Computed values

Formula & Space group & Functional & Remark & Magnetization M [μ_B/atom] \\
\hline
aluminum carbide AlC & P6_3/mmc & r2SCAN+rVV10 & - & 0.0 \\
CuCdSbSe3 & Cc & r2SCAN+rVV10 & - & 0.0 \\
CrGa4Ge & Pnnm & r²SCAN & - & 0.0 \\
Ni2FeInMo2O8 & Pmma & r2SCAN+U & - & 0.1 \\
YGeRuO6 & P-31c & r²SCAN & - & 0.0 \\
Hf3Se2S & P4/mmm & r²SCAN & - & 0.2 \\
yttrium manganese telluride Y2Mn2Te5 & C2/m & r2SCAN+rVV10 & - & 0.0 \\
Sc-Mg-Co compound Sc2Mg3Co3 & P-3m1 & r²SCAN & the magnetic order is undecided & 0.4 \\
AuIn3As2Te2 & P-42m & r²SCAN & - & 0.0 \\
ZnAu2SiS4 & I-4 & r²SCAN & - & 0.0 \\
lanthanum nickel arsenide La5Ni2As & C2/c & r²SCAN & the magnetic order is undecided & 0.0 \\
lanthanum yttrium gallium oxide LaYGa2O6 & P31m & r²SCAN & - & 0.0 \\